ZnCdAl$_{4}$O$_{8}$ [Amm2]; PBEsol; mixing energy relative to ZnAl$_{2}$O$_{4}$ and CdAl$_{2}$O$_{4}$ in the Cmcm structure 5.330 meV atom⁻¹
cubic silver oxide [Pn-3m], fluorine-for-oxygen substitution, 1 in 8; PBE+D3; calculated E$_{LUMO}$ − E$_{HOMO}$ 0.000 eV
VNbAs$_{2}$Br$_{2}$ [Cm]; PBE+D3(BJ); N(E) within ~0.2 eV of E$_{F}$ 0.735 states/eV per atom; spin polarization near the Fermi level -32.17 %; maximum local spin moment 0.735 μB
SnCdSeTe [R3m], (11-20) surface plane, 6.4 Å film; PBEsol; ionisation energy 4.88 eV
sphalerite zinc telluride, (110) surface plane, 6.4 Å film; PBEsol; CBM depth below vacuum 3.77 eV [experimental value: ZnTe (cubic, F-43m): electron affinity = 3.5 eV]
SnPtS4 [C2/m]; PBE; directionally averaged hole effective mass (harmonic mean) 0.549 m0
BaSn$_{3}$ [P6$_{3}$/mmc], neutral tin monovacancy, 24-atom cell; LAK; N(E) within ~0.4 eV of E$_{F}$ 0.389 states/eV per atom
Ge$_{2}$SiC [P3m1], neutral silicon antisite on the germanium site (next to 3 C and 1 Si), 36-atom cell; LDA; N(E) within ~0.4 eV of E$_{F}$ 0.149 states/eV per atom
Co$_{4}$Al$_{3}$Fe [Im-3m], neutral cobalt monovacancy, 32-atom cell; PBE (remark: doubtful: the average over energy may be far from the value at the Fermi level itself, and can even change the other way); N(E) within ~0.4 eV of E$_{F}$ 0.534 states/eV per atom; spin polarization near the Fermi level 16.86 %
rock-salt magnesium oxide, neutral fluorine interstitial, 32-atom cell; PBEsol; total spin magnetic moment of the cell 1 μB; maximum local spin moment 0.556 μB
ScSbTe3, Pb substituting for Sc in a sheet, 1 in 4; PBEsol (remark: doubtful); total spin magnetic moment of the cell 0.313 μB; maximum local spin moment 0.027 μB
MgScGe$_{2}$ [Amm2]; PBEsol; E$_{f}$ -0.49 eV atom⁻¹
HfMoFe$_{2}$Sb$_{2}$ [R3m], (11-20) surface plane, 6.3 Å film; RPBE+U (remark: doubtful); WF 3.96 eV
rhombohedral Li2CdSiGe2 [R3m], neutral point defect Ge_Si, 24 atoms/cell; r2SCAN; N(E) within ~0.4 eV of E$_{F}$ 0.199 states/eV per atom
NiAgCu$_{2}$ [P2$_{1}$/m], (010) surface plane, 5.3 Å film; PBE (remark: doubtful: it includes the strain energy of another functional's geometry); surface formation energy 1.64 J/m2
Ga$_{2}$NP [P3m1], neutral nitrogen monovacancy (site 1 of 2), 32-atom cell, from the pure elements; LDA (remark: doubtful: it includes the strain energy of another functional's geometry); defect formation energy 2.71 eV